DFT results

Task: estimate the LAK on r2SCAN geometries result for an In atom (bonded to 5 O; to 6 O without the defect; 3.68 Å from the defect) at interstitial H (charge +1; as a hydroxyl; nearest metals Ga at 2.5 Å, In at 2.7 Å, Zn at 3.0 Å, In at 3.2 Å and Ga at 3.6 Å) in InGaZnO4 quenched into the amorphous state at 270 K ps⁻¹ (remark: such values missed their lab check, which had only other elements; a learned potential made the glass; the sign means little, as η is near 1).
Answer: C_Q(¹¹⁵In) 190 MHz